Computed values

## ordered TiSe₀.₅S₀.₅ [P6̄m2], (112̄0) surface plane, 6.6 Å film
PET-OMat-S (machine-learned potential) results
surface formation energy: 0.89 J/m2

## Zr3Al, (0001) film, about 10 Å thick, with Nb for the outermost Zr
DFT (r2SCAN) results
electron work function: 4.34 eV

## ordered PtSi₀.₂₅Ge₀.₇₅ [Pm]
DFT (PBEsol) results
DOS near E_F (about ±0.4 eV): 0.263 states/eV per atom
energy relative to the composition-weighted average of PtSi and PtGe in their Pnma forms: 3.406 meV per atom

## hexagonal ZnTe [P6₃mc], (112̄0) surface plane, 4.3 Å film
HSE06@PBE results
CBM depth below vacuum: 2.68 eV
experiment: ZnTe (zincblende, F-43m): electron affinity = 3.53 eV (300 K)

## In, thin film exposing the (001) face, about 13 Å thick, with Al for the outermost In
DFT (PBE) results
remark: doubtful
DOS near E_F (about ±0.2 eV): 0.469 states/eV per atom

## MgZrO₃ [R3c], (112̄0) surface plane, 8.0 Å film
HSE06@PBE results
computed band gap: 5.27 eV

## ordered Al₀.₂₅In₀.₇₅P₀.₅As₀.₅ [P1]
DFT (r2SCAN) results
mean atomic volume: 25.6 Å³/atom

## In2GaAs3 [Cc]
SevenNet-0+D3(BJ) (machine-learned potential) results
mean atomic volume: 26.5 Å³/atom

## ReW₂MoTe₈ [Pm]
DFT (PBEsol) results
DOS near E_F (about ±0.4 eV): 0.397 states/eV per atom

## hexagonal diamond Si, (101̄0) surface plane, 6.6 Å film, hydrogen-capped
PET-OMat-S (machine-learned potential) results
surface formation energy with respect to the bulk and H₂ molecules: 0.078 J/m2

## ordered YTa₀.₅Nb₀.₅O₄ [C2]
DFT (PBEsol) results
static dielectric constant κ: 20.0

## Ga2SeS [P63mc]
LDA+SOC results
computed E_g (direct): 1.092 eV

## Fe₂CoPt [Cmcm]
DFT (r2SCAN) results
net magnetization: 2.03 μ_B/atom

## ordered Sr₂TiTa₀.₅Nb₀.₅O₆ [I4/mmm]
MACE-MPA-0 (machine-learned potential) results
bulk elastic modulus: 172 GPa

## MgZnSiO₄ [Imma]
HSE06@PBE results
computed widest gap in the density of states around E_F: 4.890 eV
computed electronic gap between occupied and empty levels: 4.890 eV

## ordered Sc₀.₆Al₀.₃In₀.₁N [Amm2]
DFT (PBE) results
CBM effective mass: 0.27 m0